B1-MgO/B1-CaO (111) superlattice, 2/2 cation-layer stacking, stress-free by HSE06 on r²SCAN+rVV10 geometries (remark: not checked against measurements) => energy referenced to 0.5 MgO and 0.5 CaO in the rock-salt structure 194.9 meV per formula unit